DFT results

r²SCAN+D3(BJ) gives C18H10S4 [P-1] a longest distance from S to its first shell of neighbours of 1.752 Å.

HSE06+D3 gives HfS3 [P2_1/m] (+3% strain applied along the [100] axis) a longest distance from S to its first shell of neighbours of 2.754 Å and a mean transverse strain of -0.418 %.

r²SCAN+D3(BJ) predicts that C12H24N2S2 [P-1] (at 3 gigapascals) has a longest distance from S to its first shell of neighbours of 1.665 Å and a change in volume of -14.39 %.

HSE06 gives SnAg2S2Te [Cmc2_1] (+1% strain applied along the [100] axis) a longest distance from S to its first shell of neighbours of 2.585 Å and a mean transverse strain of -0.318 %.

HSE06 predicts that ordered Sr5N2Se0.5S1.5 [P1] ((010) in-plane biaxial strain of -3%) has a longest distance from S to its first shell of neighbours of 3.122 Å and a strain normal to the (010) plane of 1.644 %.

r²SCAN+rVV10 predicts that PtVMoS6 [Cm] (at 2 GPa) has a longest distance from S to its first shell of neighbours of 2.503 Å and a change in volume of -3.788 %.

rVV10 predicts that MoZrTi2S8 [P2/m] (-1.5% strain applied along the [100] axis) has a longest distance from S to its first shell of neighbours of 2.541 Å and a mean transverse strain of 0.337 %.

HSE06+D3 gives C6H12S2 [P-1] a longest distance from S to its first shell of neighbours of 1.793 Å.